Q: What does HSE06 give for karelianite (divanadium trioxide) (+2% biaxial strain parallel to (11-20), zero out-of-plane strain) (remark: doubtful: it relaxed to a cell whose proportions differ from the given one's by over 8%)?
A: The largest single-site spin moment (m_max) is 1.686 μ_B, the total energy per atom referenced to zero strain is 12.57 meV per atom and the average in-plane stress (tensile positive) is 9.527 GPa.
As measured, unstrained V2O3 (R-3c) has an ordered moment of 1.2 μB (for V).

Task: estimate the LDA result for cubic Cs2KMoF6 (#225).
Answer: largest single-site spin moment (m_max) 1.632 μ_B

Task: estimate the LDA result for monoclinic VSeBr (#11) (under an applied pressure of 4 GPa) (remark: doubtful: it relaxed to a cell whose proportions differ from the given one's by over 8%).
Answer: largest single-site spin moment (m_max) 0.000 μ_B

Q: What does HSE06 give for tetragonal AgNi2VS4 (#111)?
A: The largest single-site spin moment (m_max) is 0.963 μ_B.

Q: What does AM05+U+SOC give for monoclinic H4CrO2Br2 (#12)?
A: The largest single-site spin moment (m_max) is 3.817 μ_B and the maximum absolute m_orb over all atomic sites is 0.006 μ_B.

Task: estimate the PBEsol+U result for tetragonal copper nitroprusside (FeCuC5N6O) (biaxial ε∥ = -1.2%, (001) plane).
Answer: largest single-site spin moment (m_max) 0.731 μ_B

Q: What does r2SCAN+rVV10 give for cubic TiCu7 (#225) (lattice parameters set to TiIr7 values) (remark: doubtful)?
A: The largest single-site spin moment (m_max) is 1.157 μ_B.

Q: What does MS-PBEl give for rhombohedral FeHfF6 (#166)?
A: The largest single-site spin moment (m_max) is 3.743 μ_B.